Simulation summary

Task: estimate the r2SCAN+rVV10 result for tetragonal Zn$_2$NiAl$_4$Ge$_4$S$_{12}$ (I$\bar{4}$2m, tetragonal).
Answer: magnetic moment per atom 0.00 μB/atom

Task: estimate the r2SCAN+U result for monoclinic V$_7$O$_8$ (Cm, monoclinic) (remark: the magnetic order is undecided).
Answer: magnetic moment per atom 0.00 μB/atom

Task: estimate the B3LYP result for cubic PtO$_2$ (Pa$\bar{3}$, cubic).
Answer: magnetic moment per atom 0.00 μB/atom

Task: estimate the r²SCAN result for orthorhombic Sr$_5$NiPd$_2$Zn$_2$ (Cmcm, orthorhombic).
Answer: magnetic moment per atom 0.00 μB/atom

Task: estimate the r2SCAN+rVV10 result for monoclinic LiBiO$_2$(OH)$_2$ (C2/m, monoclinic).
Answer: magnetic moment per atom 0.00 μB/atom

Q: What does r²SCAN give for orthorhombic Ho$_2$Ni$_2$Al (Immm, orthorhombic) (remark: 4f moments left out)?
A: The magnetic moment per atom is 0.00 μB/atom.

Task: estimate the r²SCAN result for hexagonal W$_6$Re$_2$AuC$_7$ (P$\bar{6}$m2, hexagonal).
Answer: magnetic moment per atom 0.00 μB/atom

Q: What does r²SCAN give for monoclinic CsCa$_4$Ta$_4$VO$_{16}$ (P2$_1$/c, monoclinic)?
A: The magnetic moment per atom is 0.00 μB/atom.

Task: estimate the r²SCAN result for trigonal Zr$_4$O$_2$N$_3$ (P$\bar{3}$m1, trigonal).
Answer: magnetic moment per atom 0.00 μB/atom

Q: What does HSE give for orthorhombic Sr$_2$Bi$_3$O$_6$ (Imm2, orthorhombic)?
A: The magnetic moment per atom is 0.00 μB/atom.

Q: What does r²SCAN give for rhombohedral YSc$_5$ZrC$_4$Sb$_2$HF (R3m, rhombohedral)?
A: The magnetic moment per atom is 0.00 μB/atom.

Q: What does r²SCAN give for trigonal KAl$_3$Si$_2$F$_{18}$ (P$\bar{3}$m1, trigonal)?
A: The magnetic moment per atom is 0.00 μB/atom.

Task: estimate the r2SCAN+rVV10 result for Cs4TiSiAs4 (I222).
Answer: magnetic moment per atom 0.00 μB/atom

Task: estimate the r²SCAN result for K2ZnSe2 (Ibam).
Answer: magnetic moment per atom 0.00 μB/atom

Task: estimate the HSEsol result for Mg2As2O7 (Fd-3m).
Answer: magnetic moment per atom 0.00 μB/atom

Q: What does GGA-PBEsol give for orthorhombic La$_2$Ni$_2$In (Cmmm, orthorhombic)?
A: The magnetic moment per atom is 0.00 μB/atom.

Q: What does B3LYP give for triclinic TlSr$_2$ScV$_2$O$_{10}$ (P$\bar{1}$, triclinic)?
A: The magnetic moment per atom is 0.00 μB/atom.

Q: What does r²SCAN give for monoclinic Sr$_3$MgSi$_2$O$_8$ (C2/c, monoclinic)?
A: The magnetic moment per atom is 0.00 μB/atom.

Task: estimate the r2SCAN+D3 result for monoclinic NbAsO$_4$ (P2$_1$/c, monoclinic).
Answer: magnetic moment per atom 0.00 μB/atom

Q: What does r2SCAN+rVV10 give for tetragonal Ca$_2$MgCdS$_4$ (P4/mmm, tetragonal)?
A: The magnetic moment per atom is 0.00 μB/atom.

Q: What does r2SCAN+rVV10 give for orthorhombic Sr$_3$TaF$_{11}$ (Cmcm, orthorhombic)?
A: The magnetic moment per atom is 0.00 μB/atom.

Q: What does r²SCAN give for cubic NiAl$_2$ (Fm$\bar{3}$m, cubic)?
A: The magnetic moment per atom is 0.00 μB/atom.

Q: What does r²SCAN give for trigonal MnNi$_2$Sn$_2$ (P$\bar{3}$m1, trigonal)?
A: The magnetic moment per atom is 0.00 μB/atom.

Task: estimate the r²SCAN result for Au3Ti10N9 (P-3m1).
Answer: magnetic moment per atom 0.00 μB/atom

Q: What does r²SCAN give for orthorhombic Ba$_2$C$_3$ (Pnnm, orthorhombic)?
A: The magnetic moment per atom is 0.00 μB/atom.

Q: What does r2SCAN+rVV10 give for orthorhombic PdHg$_2$ (Cmmm, orthorhombic)?
A: The magnetic moment per atom is 0.00 μB/atom.

Q: What does r²SCAN give for orthorhombic LaY$_2$Co (Pnma, orthorhombic)?
A: The magnetic moment per atom is 0.05 μB/atom.

Task: estimate the r²SCAN result for Sr2La3In2TaO12 (P21/c).
Answer: magnetic moment per atom 0.00 μB/atom

Task: estimate the r2SCAN+rVV10 result for cubic Mg$_6$SbAsN$_2$ (Fm$\bar{3}$m, cubic).
Answer: magnetic moment per atom 0.00 μB/atom

Task: estimate the r²SCAN result for filled skutterudite KRu$_4$Sb$_{12}$.
Answer: magnetic moment per atom 0.00 μB/atom

Q: What does PBE0 give for monoclinic Y$_7$AlSi$_8$O$_{28}$ (C2, monoclinic)?
A: The magnetic moment per atom is 0.00 μB/atom.

Q: What does HSE give for monoclinic Li$_3$Sr$_5$Ag$_2$Te$_5$F$_5$ (P2/c, monoclinic)?
A: The magnetic moment per atom is 0.00 μB/atom.